Simulation summary

Task: estimate the PET-MAD-S 1.6 (machine-learned potential) result for AuCu4Sn (F-43m).
Answer: polycrystalline P-wave velocity 3.830 km/s, polycrystalline transverse sound velocity 1.809 km/s and θD^el 250.5 K

Task: estimate the PBEsol result for La4Po2SSe3 (Cm).
Answer: polycrystalline P-wave velocity 3.460 km/s, polycrystalline transverse sound velocity 1.743 km/s and θD^el 183.8 K

Task: estimate the rVV10 result for Br3ClCu2 (Pm).
Answer: polycrystalline P-wave velocity 2.732 km/s, polycrystalline transverse sound velocity 1.429 km/s and θD^el 163.4 K

Q: What does PBEsol give for TaNb3Ni2 (Fmm2)?
A: The polycrystalline P-wave velocity is 5.431 km/s, the polycrystalline transverse sound velocity is 2.599 km/s and the θD^el is 351.0 K.

Task: estimate the MACE-MPA-0+D3(BJ) (machine-learned potential) result for K2PRb (Fm-3m).
Answer: polycrystalline P-wave velocity 4.171 km/s, polycrystalline transverse sound velocity 2.192 km/s and θD^el 235.6 K

Task: estimate the PET-MAD-S 1.6 (machine-learned potential) result for SnZn2 (Fm-3m).
Answer: polycrystalline P-wave velocity 3.349 km/s, polycrystalline transverse sound velocity 1.266 km/s and θD^el 154.3 K

Task: estimate the LDA result for HfCo2Cu (P4/mmm).
Answer: polycrystalline P-wave velocity 5.299 km/s, polycrystalline transverse sound velocity 2.821 km/s and θD^el 408.5 K

Q: What does PET-MAD-S 1.6 (machine-learned potential) give for AgBr6Fr2Lu (Fm-3m)?
A: The polycrystalline P-wave velocity is 2.562 km/s, the polycrystalline transverse sound velocity is 1.346 km/s and the θD^el is 136.7 K.

Task: estimate the SevenNet-0 (machine-learned potential) result for Sn4Si3Ge3 (Cm).
Answer: polycrystalline P-wave velocity 4.008 km/s, polycrystalline transverse sound velocity 1.885 km/s and θD^el 210.2 K

Q: What does PBEsol give for Ga4InP2Sb3 (Imm2)?
A: The polycrystalline P-wave velocity is 4.443 km/s, the polycrystalline transverse sound velocity is 2.531 km/s and the θD^el is 282.9 K.

Task: estimate the PBEsol result for In3PdPt2 (P-3m1).
Answer: polycrystalline P-wave velocity 3.568 km/s, polycrystalline transverse sound velocity 1.233 km/s and θD^el 161.1 K

Q: What does PBEsol give for NbV5 (Cmmm)?
A: The polycrystalline P-wave velocity is 5.803 km/s, the polycrystalline transverse sound velocity is 2.201 km/s and the θD^el is 310.3 K.

Task: estimate the PBEsol result for Be2S3TeZn2 (Cm).
Answer: polycrystalline P-wave velocity 5.591 km/s, polycrystalline transverse sound velocity 3.143 km/s and θD^el 394.3 K

Q: What does SevenNet-l3i5 (machine-learned potential) give for AlCuTiZn (F-43m)?
A: The polycrystalline P-wave velocity is 5.036 km/s, the polycrystalline transverse sound velocity is 1.995 km/s and the θD^el is 276.9 K.

Task: estimate the PET-OMat-S (machine-learned potential) result for HgLiPtTa (F-43m).
Answer: polycrystalline P-wave velocity 3.787 km/s, polycrystalline transverse sound velocity 1.731 km/s and θD^el 229.1 K

Task: estimate the SevenNet-0 (machine-learned potential) result for IrTa2W (Fm-3m).
Answer: polycrystalline P-wave velocity 3.897 km/s, polycrystalline transverse sound velocity 0.821 km/s and θD^el 109.1 K

Task: estimate the PBEsol result for BGa2P3 (Imm2).
Answer: polycrystalline P-wave velocity 7.071 km/s, polycrystalline transverse sound velocity 4.231 km/s and θD^el 543.5 K

Q: What does PBEsol give for TiCu2Al3 (Pm)?
A: The polycrystalline P-wave velocity is 6.390 km/s, the polycrystalline transverse sound velocity is 3.548 km/s and the θD^el is 487.4 K.

Q: What does PET-OMat-S (machine-learned potential) give for Mn2FeSi (F-43m) (remark: not the ground state)?
A: The polycrystalline P-wave velocity is 7.426 km/s, the polycrystalline transverse sound velocity is 4.298 km/s and the θD^el is 638.9 K.

Task: estimate the LDA result for half-Heusler BiHfIr.
Answer: polycrystalline P-wave velocity 4.016 km/s, polycrystalline transverse sound velocity 2.033 km/s and θD^el 245.4 K

Q: What does SevenNet-0 (machine-learned potential) give for IrPd3 (Pm-3m)?
A: The polycrystalline P-wave velocity is 4.364 km/s, the polycrystalline transverse sound velocity is 1.990 km/s and the θD^el is 269.6 K.

Q: What does PET-OMAD-S (machine-learned potential) give for Na3O3Sc (Pm-3m)?
A: The polycrystalline P-wave velocity is 7.673 km/s, the polycrystalline transverse sound velocity is 4.533 km/s and the θD^el is 641.1 K.

Task: estimate the PBEsol result for Fr2Rb2Cu3AgTe4 (Cm).
Answer: polycrystalline P-wave velocity 3.002 km/s, polycrystalline transverse sound velocity 1.711 km/s and θD^el 177.3 K

Task: estimate the PBEsol result for Cu3Hf3MoTi3W2 (Imm2).
Answer: polycrystalline P-wave velocity 4.667 km/s, polycrystalline transverse sound velocity 2.351 km/s and θD^el 312.3 K